Crystal, Space group, Method, Remark, Result
NaEu(CO3)2, Pmc21, DFT-r2SCAN, -, energy of formation -2.12 eV per atom
orthorhombic HfZr₂Cu₃Al₃, Amm2, DFT-r2SCAN, -, states at the Fermi level 0.31 per eV per atom
tetragonal Mg₂Pt₄ZnSi₃, P4̄m2, DFT-r2SCAN, -, permittivity at 633 nm (ε1) -8.5; permittivity at 633 nm (ε2) 18
orthorhombic Cu₃Al, Pmmm, DFT-r2SCAN, -, volume 12.1 Å³ per atom
tetragonal Rb₂HgO₂, I4/mmm, DFT-r2SCAN, -, electron mass (in the ab plane) 0.96 m_e; electron mass (along c) 1.6 m_e
monoclinic Mg₂Pt₃Zn₂, C2/m, DFT-r2SCAN, -, resistivity times mean free path along worst axis 13.1 ×10⁻¹⁶ Ω m²
hexagonal HfZrGe, P6̄2m, DFT-r2SCAN, -, volume 19.8 Å³ per atom
monoclinic BaZrCl₆, C2/c, r2SCAN+rVV10, -, electron density of states mass 5.4 m_e; effective density of conduction states at 300 K 3.2e+20 per cm³; distance to the next conduction band 0.07 eV; hole mass 6.5 m_e; hole density of states mass 7.3 m_e; effective density of valence states at 300 K 5e+20 per cm³
La8Ir5Pt, I-4, DFT-r2SCAN, -, "electrons per atom (filled shells, Pt 5d) 9.0; band centre from the Fermi level (filled shells, Pt 5d) -3.38 eV"
SrNi2TeO6, R3, r2SCAN+U, -, theoretical band gap 2.35 eV
hexagonal Nb₂PdAl₃, P6₃/mmc, DFT-r2SCAN, -, plasma frequency 2.80 eV; rms Fermi velocity 4.45 ×10⁵ m/s; resistivity times mean free path 29.8 ×10⁻¹⁶ Ω m²; lowest plasma frequency 2.10 eV; highest plasma frequency 3.83 eV; resistivity times mean free path along best axis 16.9 ×10⁻¹⁶ Ω m²
PrYbSe3, Cmcm, r2SCAN+rVV10, -, shear modulus 27.1 GPa; Young's modulus 71.4 GPa; Poisson ratio 0.32; density 6.93 g/cm³; hydrostatic bulk modulus 64.7 GPa; universal anisotropy index 0.54
tetragonal CsK₂RhO₄, I4̄2m, DFT-r2SCAN, -, energy of formation -1.22 eV per atom
Ti5Sn3, P63/mcm, DFT-r2SCAN, -, nearest neighbours (Ti–Ti) 2.71 Å; nearest neighbours (Ti–Sn) 2.75 Å
tetragonal NiPdSn₄, P4/mmm, DFT-r2SCAN, -, plasma frequency 5.98 eV; rms Fermi velocity 8.92 ×10⁵ m/s; resistivity times mean free path 13.0 ×10⁻¹⁶ Ω m²; lowest plasma frequency 5.92 eV; highest plasma frequency 6.00 eV; resistivity times mean free path along best axis 12.8 ×10⁻¹⁶ Ω m²
monoclinic LaPmBr₅, P2₁/m, r2SCAN+rVV10, -, volume 30.9 Å³ per atom
monoclinic VPS₄, C2/m, r2SCAN+rVV10, -, "electrons per atom (filled shells, V 3d) 3.6; band centre from the valence band top (filled shells, V 3d) -1.80 eV; electrons per atom (filled shells, P 3p) 2.8; electrons per atom (filled shells, S 3p) 4.5; band centre from the valence band top (filled shells, S 3p) -3.25 eV"
monoclinic Rb₅Ce₂Br₁₂, C2/m, r2SCAN+U, -, "band centre from the Fermi level (filled shells, Br 4p) -1.62 eV"
monoclinic SrV₄O₁₀, Cm, r2SCAN+U, -, other spins edge below the valence band top 2.11 eV; other spins edge above the conduction band bottom 0.36 eV
TlCa2PuBr8, P2/m, r2SCAN+U, -, energy above hull 51 meV/atom; density 4.51 g/cm³
orthorhombic LaPt₅Al₂, Immm, DFT-r2SCAN, -, shear modulus 62.4 GPa; Young's modulus 166 GPa; Poisson ratio 0.33; density 13.8 g/cm³; hydrostatic bulk modulus 162 GPa; universal anisotropy index 0.35
LiMg4V3O12, I-42d, DFT-r2SCAN, -, mean Bader charge (Li) 0.93 e; mean Bader charge (Mg) 1.77 e; mean Bader charge (V) 2.29 e; mean Bader charge (O) -1.24 e
cubic TaMnCo₄, F4̄3m, DFT-r2SCAN, -, unscreened plasma energy of free electrons 3.68 eV; lowest plasmon 9.67 eV; plasmonic quality −ε1/ε2 at 633 nm 0.09; sunlight absorbed by an opaque piece 38 %; daylight through a 10 nm film 19 %; mean interband ε2 from 800 to 2500 nm 56
rhombohedral Ba₄PtO₆, R3̄c, r2SCAN shifted to the HSE06 gap, -, refractive index at long wavelengths 2.09; electronic permittivity 4.39; refractive index at 589 nm 2.16; birefringence at long wavelengths 0.026; birefringence at 589 nm 0.030; Abbe number 24
monoclinic Ta₂NiS₆, C2/m, r2SCAN+rVV10, -, interband ε2 (3 eV) 9.4; interband ε2 (5 eV) 9.4
rhombohedral MgCrV₃S₈, R3m, DFT-r2SCAN, -, net moment 0.54 μB per atom
rhombohedral Ag₂MgMnCl₆, R3, r2SCAN+U, -, theoretical least direct gap 3.48 eV
rhombohedral La₆NiIr₂Pt, R3, DFT-r2SCAN, -, absorption of a small sphere in water (400 to 700 nm) 16 μm²/μm³; absorption of a small sphere in water (700 to 1350 nm) 6.3 μm²/μm³
SmTiO3Cl, C2/m, DFT-HSE06, 4f levels left out, theoretical band gap 4.98 eV
rhombohedral HfTi₂C₂, R3̄m, DFT-r2SCAN, -, mean interband ε2 from 800 to 2500 nm 25
NaSn(HPO4)F, Pnma, r2SCAN+rVV10, -, mean Bader basin volume (Na) 8.0 Å³; mean Bader basin volume (Sn) 26.4 Å³; mean Bader basin volume (H) 1.5 Å³; mean Bader basin volume (P) 2.8 Å³; mean Bader basin volume (O) 15.2 Å³; mean Bader basin volume (F) 14.5 Å³
monoclinic Y₂Pt₂Si, C2/c, DFT-r2SCAN, -, states at Fermi level with spin-orbit coupling 0.53 per eV per atom; cohesive energy with spin-orbit coupling 5.82 eV/atom